At the rev-vdW-DF2 level, the Al-terminated γ-TiAl(110) surface with adsorbed Al(CH3CH(CH3)O)(CH3) shows a d(C–O) in the adsorbate of 1.46 Å. According to r²SCAN+rVV10, wurtzite GaN with Gd on 33.3% of the cation sites ((0001) film at -1% biaxial strain, one quasi-random Ga32Gd16N48 cell, single domain) (remark: not checked against measurements) has an elastic tensor component C11 of 226 GPa, an elastic tensor component C12 of 125 GPa, an elastic tensor component C13 of 121 GPa, an elastic tensor component C33 of 236 GPa and an elastic tensor component C44 of 50 GPa. According to HSE06 hybrid DFT, silicon-site carbon neighboring a vacant nitrogen site in beta-N4Si3 (most stable configuration of each charge state) (remark: not checked against measurements) has an E_f(strained) − E_f(unstrained) for q = +3 at E_F = E_VBM, hydrostatic ΔV/V_0 = -1.5% of -50 meV, an E_f(strained) − E_f(unstrained) for q = +3 at E_F = E_VBM, hydrostatic ΔV/V_0 = +1.5% of 30 meV, an E_form(ε_biax = -2%) − E_form(ε_biax = 0), (001) plane, q = +3, E_F = E_V of 240 meV, an E_form(ε_biax = +2%) − E_form(ε_biax = 0), (001) plane, q = +3, E_F = E_V of -488 meV, a change in defect formation energy at -1% strain under uniaxial stress along [100] for charge state +3, most favorable orientation, Fermi level at the VBM of -29 meV and a change in defect formation energy at +1% strain under uniaxial stress along [100] for charge state +3, most favorable orientation, Fermi level at the VBM of -106 meV. According to HSE06 on r²SCAN+rVV10 geometries, layered hexagonal Al0.67Sc0.33N doped with 8.33 cat% In, held flat (stress-free, Al28Sc16In4N48 SQS supercell, one configuration) (remark: not checked against measurements) has a VBM position with the wurtzite VBM as zero, anion-aligned of 1.16 eV and a conduction band minimum relative to that of the wurtzite phase, anion-aligned of -0.21 eV. At the PBEsol on r²SCAN+rVV10 geometries level, an isolated slab with 5 metal-atom layers built from bulk P42/nmc Hf0.5Zr0.5O2 in the (101) orientation (Miller indices referred to a 3.6 × 3.6 × 5.2 Å cell, alternating Hf and Zr planes, 2 O replaced by NH per 45 Å² cell on each surface) (remark: not checked against measurements) shows a specific surface energy (mean of both faces, relative to the crystal and free NH3 and H2O at 0 K) of 1.88 J m⁻², a ΔE vs. bulk m-phase (P21/c) and free NH3 and H2O at 0 K of 635.2 meV per cation, an energy of the parent bulk crystal relative to the bulk monoclinic (P21/c) phase of 106.6 meV per cation and an energy of reaction of the bare film with NH3 to release H2O, per O replaced by NH (exothermic if negative) of 0.931 eV. According to r2SCAN meta-GGA, an O atom (bonded to 1 In, 1 Ga and 1 Zn; 3.77 Å from the defect) at an O vacancy holding one H (charge -1; as H on metal; the missing O was bonded to 2 In and 1 Zn; nearest metals In at 2.0 Å, Zn at 2.3 Å, In at 2.5 Å, Ga at 2.8 Å and Ga at 3.4 Å) in non-crystalline In–Ga–Zn oxide with [In]:[Ga]:[Zn] = 3:2:1 (remark: not checked against measurements; a learned potential made the glass; it may ionize in a larger cell; metals trap two of the electrons, and in HSE06 such forms are almost never as stable as charge +1; without the cell's charged background, about 0.2 eV higher per unit of positive charge; with the core hole its sign may differ) has an initial-state O 1s binding energy relative to the average for oxygen in the defect-free film of -0.82 eV and an initial-state oxygen 1s core-electron binding energy minus that of the same atom without the defect of 0.06 eV. According to RPBE//r²SCAN+rVV10, the reaction Hf* + 2 BF3(g) → [2 B in Hf's place, with 2 F adsorbed]* + HfF4(g) at a top Hf atom (originally bonded to 5 O) on pristine amorphous HfO2 surface (lateral cell area of 1.19 nm²) (remark: not checked against measurements; one patch of a glass that a learned potential made) has a reaction energy for the conversion step of -2.37 eV. At the HSE06 + Boltzmann transport with a constant mean free path level, KSn2 (space group P63/mmc) (r2SCAN structure) (remark: the same calculation in r2SCAN missed its lab check) shows an apparent carrier concentration from the magnitude of the mean Hall coefficient at 295 K of 4.20 ×10²² cm⁻³ and a Hall mobility at 295 K divided by the mean free path in nm of 0.873 cm²/Vs. At the ωB97M-V with measured sublimation enthalpies and rev-vdW-DF2's formation energy of the solid level, the reaction 3 RhCp(CO)2(g) + 8 SiH3Cl(g) → Rh3Si4(s) + 3 CpH(g) + 4 SiCl2(g) + 6 CO(g) + 21/2 H2(g) (remark: this method missed its lab check) shows an enthalpy of reaction at 298 K of 0.83 eV. According to r²SCAN+rVV10, the reaction Al* + 3 F* + 3 SiBr4(g) → Al vacancy + AlBr3(g) + 3 SiFBr3(g) at a top Al atom (originally bonded to 3 O and 3 F) on fluorinated (0001)-oriented alpha-phase Al2O3, fluorine areal density 15.3×10¹⁴ cm⁻² (lateral cell area of 1.37 nm²) (remark: this method missed its lab check on which materials etch) has a ΔE_rxn per atom removed (overall reaction) of 3.88 eV. At the PBE0-D3(BJ)//ωB97X-D3(BJ) level, the gas-phase dissociative electron attachment e⁻ + HfCpMe3 → HfCpMe2 + CH3⁻ (remark: not checked against measurements) shows a thermochemical threshold at 0 K of 3.35 eV. At the harmonic transition-state theory on rev-vdW-DF2 level, the bond-breaking step that turns adsorbed CH3CHCH into adsorbed CH3CCH plus hydrogen adatom on Al/Co-terminated CoAl(110) (remark: this method missed its lab check on barriers) shows a log10 of the forward rate coefficient in s⁻¹ at 200 °C of 8.3, a log10 of the forward rate coefficient in s⁻¹ at 300 °C of 9.2, a log10 of the forward rate coefficient in s⁻¹ at 400 °C of 9.8 and a base-10 logarithm of the per-site reverse rate constant in s⁻¹ at 300 °C and unit coverages of 1.2. According to ωB97X-D3(BJ), gaseous CHBr3 (name: tribromomethane) has an interatomic distance d(C-H) of 1.082 Å, a C–Br distance (center to ligand) of 1.915 Å, a Br–C–Br interatomic angle of 111 deg and a bond angle ∠(Br–C–H) of 108 deg. According to rev-vdW-DF2, CFCO adsorbed on Cu(111) (remark: this method missed its lab check) has a reaction energy of formation from gaseous H2O, CH4, HF and H2 of 5.08 eV. According to r²SCAN+rVV10, the reaction Cl* + H* → HCl(g) (recombinative desorption) at two bonded surface atoms (Ge-Cl and Ge-H) on Ge(110) with H termination away from the reaction site (1.36 nm² slab cell) has a ΔE_ZPE of activation of -0.09 eV and a ZPE contribution to the reaction energy, taken to the separated products of -0.06 eV. According to r²SCAN+rVV10//rev-vdW-DF2, layer of Cl adatoms on the Si-terminated (110) surface of Mo5Si3 (simulation cell of 1.01 nm² in the surface plane) (remark: not checked against measurements) has an adlayer formation energy per adsorbate at 9.0/nm², with gas-phase Cl2 as the reference state of -1.98 eV and an adlayer formation energy per adsorbate at 9.9/nm², with gas-phase Cl2 as the reference state of -1.84 eV. At the DFT (PBEsol) level, polar orthorhombic (Pca21) ZrO2 with Co on 3.12% of the cation sites and compensating vacancies on 1.56% of the O sites (stress-free, one quasi-random Zr31CoO63 cell, uniform polarization reversal with the polar and spacer layers swapping roles) (remark: the same calculation in r2SCAN+rVV10 missed its lab check; real films switch at far lower fields) shows an E_c (intrinsic, max. path slope, forward) of 8.9 MV/cm and an E_c,int from the path's maximum slope, backward direction of 6.7 MV/cm. According to DFT-LDA, Ge-doped polar orthorhombic (Pca2_1) ZrO2 with Ge on 6.25% of the cation sites and uncompensated vacancies on 3.12% of the O sites (zero stress, single Zr30Ge2O62 SQS, single domain, axis 1 ∥ long axis, axis 3 ∥ P (fluorite reference)) (remark: not checked against measurements) has an elastic tensor component C44 of 77 GPa, an elastic tensor component C55 of 78 GPa and an elastic tensor component C66 of 102 GPa. At the B2GP-PLYP-D3(BJ)//ωB97X-D3(BJ) level, the gas-phase ion-pair formation e⁻ + La(CF3)2 → La(CF3)⁺ (rearranged) + CF3⁻ + e⁻ (remark: not checked against measurements; the neutral has a lower form) shows a thermochemical threshold at 0 K of 5.39 eV. According to r2SCAN meta-GGA, a Ga atom (bonded to 4 O; 3.88 Å from the defect) at an O vacancy holding one H (charge +1; as H on metal; the missing O was bonded to 1 In and 2 Zn; nearest metals Zn at 1.9 Å, In at 2.1 Å, Zn at 2.4 Å, Zn at 3.0 Å and Zn at 3.0 Å) in non-crystalline In–Ga–Zn oxide with [In]:[Ga]:[Zn] = 1:3:6 (remark: such values missed their lab check; a learned potential made the glass) has a ⁷¹Ga quadrupolar coupling constant C_Q of 26.1 MHz and a quadrupolar asymmetry parameter η_Q of 0.41. At the HSE06 hybrid DFT level, Sn on Zn's site next to a vacancy of Zn in wurtzite ZnO (space group P63mc) (charge +1, spin 1/2, about C1 symmetry, nucleus: Zn with 4 O at 1.93 to 2.00 Å, 2.0 Å from the atom with the most spin) (remark: the isotropic part lacks core polarization) shows an isotropic hyperfine coupling constant of ⁶⁷Zn of -18.9 MHz and a ⁶⁷Zn dipolar hyperfine coupling T (A∥ = a_iso + 2T) of -1.75 MHz. According to HSE06 hybrid DFT, a Si dangling bond (backed by three N) near the interface of SiO2 on Si3N4 (model 2) (2.4 Å into the amorphous Si3N4 from interface 2, Fermi level at the VBM of amorphous Si3N4, against H2 molecules) (remark: one site in one model; not checked against measurements) has a formation energy starting from the H-saturated site, charge state q = +1 of 0.69 eV, a formation energy starting from the H-saturated site, charge state q = 0 of 1.81 eV and a formation energy starting from the H-saturated site, charge state q = -1 of 4.36 eV. At the HSE06-D3(BJ)//r²SCAN+rVV10 level, the reaction O-H* + CoCp2 → O-Co(C5H5)* + CpH (CoCp2 = bis(cyclopentadienyl)cobalt) at a full inhibitor layer of (dimethylamino)trimethylsilane (bound by SiMe3(NMe2) + H* → SiC3H9* + C2H7N; 2.8 per nm²), less one molecule per cell, on amorphous SiO2 with 4.1×10¹⁴ OH/cm² (lateral cell area: 1.45 nm²) (remark: not checked against measurements; its electronic state is in doubt; one patch of a glass that a learned potential made; the slab has a lower form) shows a reaction energy to the fully separated products, referenced to the separated reactants of 0.99 eV. At the LAK ΔSCF on r²SCAN geometries level, an O atom (neighbours Ga at 1.82 Å (which has 5 O), Zn at 1.91 Å (4 O), Zn at 2.07 Å (5 O)) in non-crystalline In–Ga–Zn oxide with [In]:[Ga]:[Zn] = 1:3:2 (melt-quench model no. 4, without defects) (remark: not checked against measurements; a learned potential made the glass) shows a core-electron binding energy shift ΔCEBE of O 1s from the O mean in the defect-free film of -0.88 eV. According to RPBE//rev-vdW-DF2, Ti(HN(CH3)2)(NH) adsorbed on N/Ti-terminated TiN(100) (remark: the same calculation in rev-vdW-DF2 missed its lab check) has a reaction energy to form it from solid titanium and gaseous CH4, NH3 and H2 of 2.58 eV. At the ωB97M-V/C-PCM//B3LYP-D4 level, the aqueous reaction HOOCCOOH + Sn(OH)2(CH3)(OSn(OH)2(CH3)) → Sn(OH)3(CH3) + Sn(OH)2(CH3)(OC(O)(C(O)(OH))) (in pure water, 1 M undissociated molecules, continuum solvation only) (remark: checked against only a few measurements) shows a ΔG of reaction (25 °C) of -18.4 kJ mol⁻¹. According to ωB97X-D3(BJ), gaseous AlF3(CO)⁺ (doublet, in loosely held pieces, cation of: carbonyltrifluoroaluminium) (remark: DFT may falsely share the charge between the ion's pieces) has an energy of zero-point vibrations of 0.393 eV, a lowest harmonic vibrational wavenumber of 57 cm-1 and a highest normal-mode frequency (harmonic) of 2235 cm-1. According to a mean-field microkinetic model on optB88-vdW//rev-vdW-DF2 (worse than guessing on published processes), plasma-free, thermal ALD of TiSi2 on the Si-terminated (111) face of its C54 polymorph, dosing Ti(CH3)Cl3 before Si2H6 (doses: 10 Pa for 2 s then 100 Pa for 10 s, with 5 s purges) (remark: this model missed its lab check; the model has no sink for the precursor's carbon, so any that stays limits growth; saturation is unsure, as dense layers rebuild the surface; no growth of TiSi2, with solid SiC favoured; that may be false, as this functional puts deposition too far uphill) has a net growth per cycle (GPC) of Si at 100 °C of 0.00 atoms/nm², a net growth per cycle (GPC) of Ti at 100 °C of 0.00 atoms/nm², a net growth per cycle (GPC) of Si at 200 °C of 0.00 atoms/nm², a net growth per cycle (GPC) of Ti at 200 °C of 0.00 atoms/nm², a net growth per cycle (GPC) of Si at 300 °C of 0.00 atoms/nm² and a net growth per cycle (GPC) of Ti at 300 °C of 0.00 atoms/nm². At the transition-state theory on rev-vdW-DF2//r²SCAN+rVV10 level, MoO2Cl2 adsorbed on a full inhibitor layer of bis(dimethylamino)dimethylsilane (bound by SiMe2(NMe2)2 → SiC6H17N2* + ½ H2; 2.0 per nm²) on clean Mo(110) (surface cell area 1.54 nm², p = 10 Pa) (remark: not checked against measurements; the adsorbed precursor is ionized, so this holds only at about one per cell; with estimated vibrations) shows a log10 θ_mol,eq (fractional, non-reactive) at 400 °C of -4.7. At the PBEsol ΔSCF on r²SCAN+rVV10 geometries level, a surface Ni atom (bonded to 4 Si, and to Cl of the adsorbate; 0.2 Å above the adsorbate-free surface's top heavy atom) beside reacted SiMeCl3 (split into CH3Cl2Si (on Ni and Si) and Cl (on Si)) on bare NiSi(010), in the setting Pnma, whose b is the shortest axis (coverage 0.89 per nm²) (remark: its lab check passed, but had no case like this; the thin slab distorts; the surface is metastable, as it has a lower form; its calibration, in a metal, may not carry over; other products may be lower) shows a Ni 2p3/2 core-level binding energy relative to E_F (calibrated against one experimental peak) of 852.81 eV. At the r²SCAN-D4//ωB97X-D3(BJ) level, the gas-phase dissociative electron attachment e⁻ + BiI3 → BiI2⁻ + I (remark: not checked against measurements) shows a thermochemical threshold at 0 K of -0.69 eV. At the a collision-limit estimate on ωB97M-V//PBE0-D3(BJ) level, the gas-phase reaction CBr → C + Br (remark: not checked against measurements) shows a log₁₀ of the upper-bound high-pressure-limit rate coefficient in s⁻¹ at 200 °C of -20.4, a log₁₀ of the upper-bound high-pressure-limit rate coefficient in s⁻¹ at 300 °C of -14.2 and a log₁₀ of the upper-bound high-pressure-limit rate coefficient in s⁻¹ at 400 °C of -9.8.